{"compound": "AsPN2F4", "space_group": "Cm", "method": "PET-MAD-S 1.6+D3(BJ) (machine-learned potential)", "lowest q = 0 optical phonon frequency ν_opt (minus sign if imaginary) [1/cm]": 54.42}
{"compound": "intermetallic AgCuAl₂", "space_group": "P-6m2, #187", "method": "PBE", "electronic density of states near the Fermi level (within about 0.2 eV) [states/eV per atom]": 0.268, "average electron speed at the Fermi level [10⁵ m/s]": 8.690, "polarization-averaged intraband plasma energy [eV]": 6.561, "ω_p (basal plane) [eV]": 6.545, "free-carrier plasma energy in the c direction [eV]": 6.593, "bulk resistivity × MFP, directional mean [10⁻¹⁶ Ω m²]": 12.36}
{"compound": "Al₃B₅N₈", "space_group": "Pmm2, #25", "system": "at 2 GPa", "method": "r²SCAN", "remark": "doubtful", "reciprocal of the direction-averaged inverse hole effective mass [mₑ]": 1.252}
{"compound": "Pb₂ScSbO₆", "space_group": "P4/mmm, #123", "system": "under biaxial strain of +3.6% in the (100) plane, other dimensions fixed", "method": "r²SCAN", "reciprocal of the direction-averaged inverse hole effective mass [mₑ]": 0.691, "strain-induced change in total energy [meV/atom]": 37.02, "mean in-plane stress σ_∥ (positive = tensile) [GPa]": 11.28}